First-principles data

| crystal | space group | system | theory | remark | result |
|---|---|---|---|---|---|
| the gas-phase ion-pair formation e⁻ + CHI → CI⁺ + H⁻ + e⁻ | - | - | PBE0-D3(BJ)//ωB97X-D3(BJ) | not checked against measurements; a ground state's spin is unsure | Eth (thermochemical, 0 K) 11.48 eV |
| the gas-phase ion-pair formation e⁻ + Cu(OH) → Cu⁺ + OH⁻ + e⁻ | - | - | r²SCAN-D4//ωB97X-D3(BJ) | not checked against measurements | Eth (thermochemical, 0 K) 9.81 eV |
| Cu2Al3 | P-3m1 | off-center Cl on Al's site, the 2d Al site | PBEsol + defect scattering theory | not checked against measurements | orientationally averaged specific residual resistivity (dilute limit) 27.9 μΩ cm per at.% |
| gaseous AlH2(NMe2) | - | name: (dimethylamido)dihydridoaluminium | r²SCAN-D4//ωB97X-D3(BJ) | this method's mean absolute error is over its lab check's limit | ionisation energy (vertical) 8.36 eV |
| amorphous HfO2 surface with an OH density of 6.7 nm⁻² | - | reaction MoCl5 → MoCl4* + Cl* at a full inhibitor layer of (dimethylamino)trimethylsilane (bound by SiMe3(NMe2) + H* → SiC3H9* + C2H7N; 2.5 per nm²), 1.19 nm² cell | rev-vdW-DF2//r²SCAN+rVV10 | not checked against measurements; one patch of a glass that a learned potential made | saddle-point energy relative to the isolated reactants 0.65 eV; activation energy Ea referenced to the adsorbed state 1.26 eV; TS energy on the inhibited surface relative to that on the uninhibited surface, each at its best site 2.81 eV; reaction energy from the separated reactants to the adsorbed products 0.39 eV |
| [Cu(C4H4O5)(H2O)5](aq) | - | octahedral, doublet, ligand bound by 1 carboxyl O, protonated at alcohol O; ligand, in any protonation state: L-malate | B3LYP-D4/C-PCM with no outer waters | - | Cu–O(carboxyl) bond length 1.962 Å; min. Cu–water bond length 2.025 Å; d_max(Cu–OH2) 2.384 Å |
| adsorbed Hf(NH)I2 on Hf/N-terminated HfN(100) | - | - | rev-vdW-DF2 | the program warned about an electronic state | Bader charge on the adsorbate (net) -0.76 e; adsorbate-induced work function change, one adsorbate per 1.03 nm² 0.74 eV; top harmonic vibrational frequency of the adsorbed species 3435 cm^-1 |
| N on O's site in amorphous In-Ga oxide (In:Ga = 2:1) | - | - | DD-PBE0 | a learned potential made the glass; not checked against measurements, and a related check on crystals missed; the sites that gave a value needn't be typical | standard deviation over sites of the reaction energy for filling the O vacancy from ½N2 (charge 0 when empty, -1 when filled, Fermi level at the CBM) 0.66 eV; standard deviation over sites of the reaction energy for filling the O vacancy from ½N2 (charge +2 when empty, -1 when filled, Fermi level at the CBM) 0.69 eV |
| the reaction cyclo[CH2CH2CHCHCH]* → CpH* + H* on Al/Rh-terminated RhAl(110) | - | - | r²SCAN+rVV10//rev-vdW-DF2 | the same calculation in rev-vdW-DF2 missed its lab check | transition-state energy relative to the adsorbed reactant 0.79 eV |
| CH3-functionalized a-SiO2 with 4.1 Si-CH3 sites per nm² | - | C atom (in a molecule with no bond to the surface; bonded to 3 H and C) of intact adsorbed BuPO3H2, coverage 0.69 per nm² | PBEsol ΔSCF on r²SCAN+rVV10 geometries | not checked against measurements; one small patch, and a learned potential made the glass | core-level C 1s binding-energy shift (relative to C bonded to 3 H and C in gaseous BuPO3H2) -1.08 eV |
| amorphous In-Ga-Zn oxide (In:Ga:Zn = 2:1:2) | - | O atom (bonded to 1 Ga and 3 Zn; 3.31 Å from the defect) at an O vacancy (charge +2; the missing O was bonded to 2 In and 1 Zn; nearest metals In at 2.1 Å, In at 2.4 Å, Zn at 2.7 Å, Ga at 3.1 Å and Zn at 3.4 Å) | HSE06 on r²SCAN geometries | such values missed their lab check; a learned potential made the glass | nuclear quadrupole coupling constant C_Q of ¹⁷O -1.42 MHz |
| the gas-phase reaction WMe6 + H2O → WMe5(OH) + CH4 | - | - | transition-state theory on ωB97M(2)//PBE0-D3(BJ) | not checked against measurements; the barrier from the reactants' complex may be much higher | base-10 logarithm of the per-molecule reaction rate in s⁻¹ at 200 °C and p(co-reactant) = 100 Pa -2.9; base-10 logarithm of the per-molecule reaction rate in s⁻¹ at 300 °C and p(co-reactant) = 100 Pa -2.0; base-10 logarithm of the per-molecule reaction rate in s⁻¹ at 400 °C and p(co-reactant) = 100 Pa -1.4 |
| bare Ru(0001) | - | reaction Ru(EtCp)(NC4H4) → Ru(EtCp)* + NC4H4* (Ru(EtCp)(NC4H4) = (ethylcyclopentadienyl)(pyrrolyl)ruthenium) at a full inhibitor layer of bis(dimethylamino)dimethylsilane (bound by SiMe2(NMe2)2 → SiC6H17N2* + ½ H2; 1.9 per nm²), 1.57 nm² cell | optB88-vdW//r²SCAN+rVV10 | not checked against measurements; the inhibitors move aside, over an unknown barrier; the top may be a constrained point on the way into the layer | saddle-point energy relative to the isolated reactants 0.74 eV; TS energy on the inhibited surface relative to that on the uninhibited surface, each at its best site 3.89 eV |
| thiophene adsorbed on bare Mo(110) | - | coverage 0.89 per nm², intact | r²SCAN+rVV10 | at best metastable, as a reacted form is lower in r2SCAN+rVV10 | Bader charge on the adsorbate (net, positive for electron loss) -1.05 e; adsorbate-induced work function change -0.65 eV |
| 6-atom Cu cluster on TiN(111) capped by 1 ML F occupying the N sites of the following layer | - | lowest form found, unreacted with the surface | DFT-PBEsol | the same calculation in r2SCAN+rVV10 missed its lab check; an idealized termination | cluster binding energy per atom vs. separated adatoms on the surface (positive = bound) 2.12 eV; energy cost of splitting off one atom as an isolated adatom 3.02 eV; ΔE per atom relative to bulk metal 1.89 eV; cohesive energy per atom of the adsorbed cluster, including its bonding to the surface, vs. free atoms (positive = bound) 2.19 eV; reaction energy for dissociation into adsorbed fragments of 4 and 2 atoms 2.94 eV; reaction energy for dissociation into adsorbed fragments of 3 and 3 atoms 3.43 eV |
| a-Si3N4 surface bearing 4.3 NH2 groups and 4.3 NH groups per nm² | - | reaction [C2H3O2]* + Hf(NEtMe)4 → NEtMe* + [C2H3O2]Hf(NEtMe)3 (Hf(NEtMe)4 = tetrakis(ethylmethylamido)hafnium) at a full inhibitor layer of acetic acid (bound by AcOH + NH2* → C2H3O2* + NH3; 4.3 per nm²), 1.16 nm² cell | optB88-vdW//r²SCAN+rVV10 | not checked against measurements; from a constrained structure, not a true saddle; its edge-sharing tetrahedra may be unusually reactive; one patch of a glass that a learned potential made; the slab has a lower form | saddle-point energy relative to the isolated reactants 1.40 eV |
| amorphous In-Zn oxide (In:Zn = 1:2) | - | O atom (bonded to 1 In and 3 Zn; 3.08 Å from the defect) at interstitial H (charge -1; as H on metal; nearest metals Zn at 1.6 Å, In at 2.0 Å, Zn at 2.3 Å, Zn at 2.8 Å and In at 3.3 Å) | DFT-r2SCAN | such values missed their lab check; a learned potential made the glass; usually not the lowest form at this charge | nuclear quadrupole coupling constant C_Q of ¹⁷O -1.51 MHz; η (EFG) 0.67 |
| gas-phase reaction Mo(OMe)6 + H2O → Mo(OH)(OMe)5 + MeOH | - | - | ωB97M-V//PBE0-D3(BJ) | not checked against measurements; the barrier from the reactants' complex may be much higher | one-step activation enthalpy at 298 K relative to the separated reactants 57.3 kJ mol⁻¹; single-step Gibbs energy of the transition state relative to separated reactants at 298 K and 1 bar 110 kJ mol⁻¹; single-step Gibbs energy of the transition state relative to separated reactants at 500 K and 1 bar 145 kJ mol⁻¹; single-step Gibbs energy of the transition state relative to separated reactants at 700 K and 1 bar 179 kJ mol⁻¹ |
| interstitial H near the interface of SiO2 with the polar 4H-SiC faces, (0001) and (000-1) | - | 4.7 Å into the 4H-SiC from interface 2, the C face, (000-1), of 4H-SiC against SiO2, bonded to 1 C + 1 Si at charge +1, bonded to 3 Si at charge -1 | DFT-r2SCAN | one site in one model; the same calculation in HSE06 missed its lab check | effective Hubbard correlation energy U of the defect at charge 0 -0.92 eV |
| amorphous In-Ga-Zn oxide (In:Ga:Zn = 1:3:2) | - | O atom (bonded to 1 In and 2 Zn; 2.74 Å from the defect) at an O vacancy holding one H (charge -1; as H on metal; the missing O was bonded to 1 In and 2 Ga; nearest metals Ga at 1.5 Å, Ga at 1.7 Å, In at 2.7 Å, Zn at 3.1 Å and In at 3.5 Å) | LAK on r²SCAN geometries | such values missed their lab check; a learned potential made the glass; metals trap two of the electrons, and in HSE06 such forms are almost never as stable as charge +1 | nuclear quadrupole coupling constant C_Q of ¹⁷O 4.56 MHz |
| reaction 8/7 MoSi2(s) + MoI4(g) → 3/7 Mo5Si3(s) + SiI4(g) | - | - | rev-vdW-DF2 | this method missed its lab check, putting depositions too far uphill | ΔE_rxn (electronic) -1.22 eV; reaction free energy at 200 °C with each gas at 1 bar -1.12 eV; reaction free energy at 300 °C with each gas at 1 bar -1.11 eV; reaction free energy at 400 °C with each gas at 1 bar -1.08 eV |
| electron-impact fragmentation of CF2ICF2I gas into the cation CF2ICF2⁺ and the atomic anion I⁻ | - | parent molecule: tetrafluoro-1,2-diiodoethane | PBE0-D3(BJ)//ωB97X-D3(BJ) | not checked against measurements | Eth (thermochemical, 0 K) 7.55 eV |
| Al | Fm-3m | Co-O pair (Co on Al's site and interstitial O), 108-site supercell | PBEsol on rescaled r²SCAN geometries | not checked against measurements; takes r2SCAN's k-mesh correction, which is too large for this functional; too high if the lone guest has a lower state with a moment; may not be converged with the k-mesh | Eb of the most stable configuration found (Eb > 0 for attraction) 0.058 eV |
| amorphous In-Zn oxide (In:Zn = 1:5) | - | O atom (bonded to 1 In and 3 Zn at 1.99 to 2.08 Å), defect-free, quenched sample 1 | DFT-r2SCAN | such values missed their lab check; a learned potential made the glass | nuclear quadrupole coupling constant C_Q of ¹⁷O -2.72 MHz; η (EFG) 0.22 |
| dissociative electron ionisation of an isolated ReO2Br molecule giving neutral ReO2, Br⁺ and 2 outgoing electrons | - | - | ωB97M-V//ωB97X-D3(BJ) | not checked against measurements | Eth (thermochemical, 0 K) 15.78 eV |
| hydrogenated amorphous carbon (a-C:H) with 36% H (modelled as C96H54) | - | one CO2 molecule, at one cell's lowest site, centred 2.8 Å from the nearest atom of the undisturbed glass, closest contact O to H 2.45 Å, at rest | r²SCAN+rVV10 | the glass is a bond-switching model; for the intact gas, which may also react with the glass | 7th highest harmonic eigenfrequency of the guest with the glass immobilised 70 cm^-1; 8th highest harmonic eigenfrequency of the guest with the glass immobilised 60 cm^-1; 9th highest harmonic eigenfrequency of the guest with the glass immobilised 60 cm^-1 |
| ceria (CeO2) | - | N(i) defect | DFT-HSE06 | a lower state may be missing; this method missed its lab check on levels | emission linewidth at room temperature for hole capture by the +1 charge state 0.68 eV |
| amorphous In2O3 (a-In2O3) | - | O atom (bonded to 3 In; 2.47 Å from the defect) at interstitial H (charge -1; as H on metal; nearest metals In at 2.0 Å, In at 2.0 Å, In at 2.6 Å, In at 2.8 Å and In at 3.4 Å) | LAK on r²SCAN geometries | such values missed their lab check; a learned potential made the glass; usually not the lowest form at this charge | nuclear quadrupole coupling constant C_Q of ¹⁷O 3.37 MHz |
| the reaction SiH2Br* → SiH2* + Br* on Si-terminated NbSi2(10-12) | - | - | rev-vdW-DF2 | not checked against measurements | reaction energy relative to isolated adsorbed species, without coadsorbate interactions -0.60 eV |
| surface step Ta(CH3)2* + H* ⟶ Ta(CH3)* + CH4* on TaSi2(10-12) terminated by Si | - | - | r²SCAN+rVV10//rev-vdW-DF2 | this method puts whole depositions too far uphill | reaction energy relative to isolated adsorbed species, without coadsorbate interactions -0.20 eV |
| TiSi2 | Fddd | Ta(Si) defect | optB86b-vdW on r²SCAN geometries | not checked against measurements | Ta impurity formation energy, referenced to bulk Ta and bulk Si 1.52 eV |
| decomposition of chemisorbed or physisorbed CCNH to surface-bound CCN and H on Ni/Si-terminated NiSi(111) | - | - | rev-vdW-DF2 | - | N-H bond length in the transition state (breaking bond) 1.66 Å; rigid-slab imaginary frequency at the first-order saddle point, given as a positive number 1011 cm^-1; net Bader charge of the adsorbate at the transition state -2.94 e; ZPE correction to the forward barrier -0.19 eV |